Simulation summary

Within HISS, an N dangling bond (backed by three Ga) near the interface of Si3N4 on GaN(1-100) (0.8 Å into the GaN from interface 1) (remark: one site in one model; the carrier is trapped on other atoms nearby; the same calculation in HSE06 failed its lab check on Si and SiC) is found to have a Fermi level position above the GaN VBM where the stable charge state changes between +1 and 0 of 1.43 eV and a Fermi level position above the GaN VBM where the stable charge state changes between 0 and -1 of 1.87 eV.